Calculated properties

compound  symmetry  system  theory  remark  result
LaMnNP  P4/nmm  spins ferromagnetic  HSE06  -  magnetic moment 0.49 μB per atom
Al3 Co1 Nb2  R3̄m  -  SevenNet-l3i5 (machine-learned potential)  without LO-TO splitting  highest zone-center phonon 574 cm⁻¹
Si1 Ti1 V1  P4/nmm  -  MS-B86bl  -  density of states within about 0.2 eV of the Fermi level 0.553 states/eV per atom
Co1 Ga1 Ru1 Ta1  F4̄3m  under biaxial strain of +2% in the (111) plane, other dimensions fixed  LDA (VWN)  -  density of states within about 0.2 eV of the Fermi level 0.678 states/eV per atom; mean Fermi velocity 2.505 10⁵ m/s; spin polarisation near the Fermi level 29.96 %; largest spin moment on one atom 0.672 μB
FeAlSn  I4mm  -  vdW-DF-cx  -  density of states within about 0.2 eV of the Fermi level 0.204 states/eV per atom; mean Fermi velocity 5.664 10⁵ m/s; spin polarisation near the Fermi level 79.32 %; largest spin moment on one atom 1.158 μB
Ir1 Li1 Sn1 Zr1  F4̄3m  -  HSE06  -  lowest optical phonon at the zone centre (negative if imaginary) 157.8 cm⁻¹
magnesium orthogermanate  I4̄2d  ε_biax = -1.5% in the (001) plane  rigid-ion Morse (force field)  -  energy relative to the unstrained cell 0.681 meV/atom; mean in-plane stress, positive in tension -0.524 GPa
Bi1 Ca2 I1  R3̄m  -  CAM-B3LYP  -  calculated smallest direct gap 4.362 eV
IrCo2RuSi4  Pmmm  at 15 GPa  r²SCAN  -  longest distance from Si to its first shell of neighbours 2.660 Å; change in volume -5.091 %
Pb1 Se4 Sn2 Zn1  P2/m  -  PET-OMat-S (machine-learned potential)  -  formation energy -0.41 eV per atom
Cd2SnGeAs4  Aem2  -  vdW-DF-cx  doubtful: it includes the strain energy of another functional's geometry  energy relative to the I-42m order -1.519 meV/atom
C₈H₉NSe  P1̄  ε_biax = +0.75% in the (001) plane  rVV10  -  calculated band gap 1.89 eV
Si3Ge5O16  P1  at 1.5 GPa  rigid-ion Morse (force field)  -  volume 12.9 Å³ per atom
Au2 Hg1 S3 Se1 Si1  Cm  -  LDA  -  calculated smallest direct gap 0.365 eV
S1 Te1 Zn2  I4̄2d  -  r²SCAN  -  volume 23.7 Å³ per atom
C4 N1 Nb5  R3̄m  at 5 GPa  SG4  -  density of states within about 0.2 eV of the Fermi level 0.366 states/eV per atom